First-principles data

4H-SiC, vanadium substitutional on silicon paired with the carbon vacancy, 4H polytype, charge -2, spin 1/2, on the hexagonal site of C and the quasi-cubic site of Si, about Cs symmetry, nucleus: V with 3 C at 2.12 to 2.26 Å and 3 Si at 2.49 to 2.59 Å, part of the defect and with the most spin by r2SCAN on HSE06 geometries (remark: not checked against measurements) → C_Q(⁵¹V) 6.15 MHz